First-principles data

DFT-PBEsol predicts that HfSn3O8 (space group C222) has an electron effective mass of 0.32 m0. DFT-PBEsol predicts that tetragonal Sc2LaS4Br (space group P4/mmm, tetragonal) (+4.5% [001]/[100] shear strain) has an electron effective mass of 0.72 m0. DFT-PBEsol predicts that CsPt2Se3 (space group R-3m) (on the lattice of CsPt2S3) has an electron effective mass of 0.34 m0. PBEsol+D3(BJ) gives tetragonal CuLiO (space group I4/mmm, tetragonal) (+1.12% [110]/[001] shear strain) an electron effective mass of 0.57 m0. DFT-r2SCAN gives a two-dimensional crystal of InS (uniaxial strain of +0.8% in the sheet plane, transverse to the shortest primitive vector) an electron effective mass of 0.25 m0. PBE+D3(BJ) predicts that GaAl4P5 (space group Imm2) (+1% uniaxial strain along [010], other dimensions held) (remark: doubtful) has an electron effective mass of 0.34 m0. DFT (LDA) gives trigonal Ga3InSe3S (space group P3m1, trigonal) (biaxially strained by +2% in the (0001) plane, cell otherwise fixed) an electron effective mass of 0.11 m0. rev-vdW-DF2 predicts that monoclinic Ga4ScYN6 (space group Cm, monoclinic) (biaxially strained by -2.4% in the (001) plane) has an electron effective mass of 0.42 m0.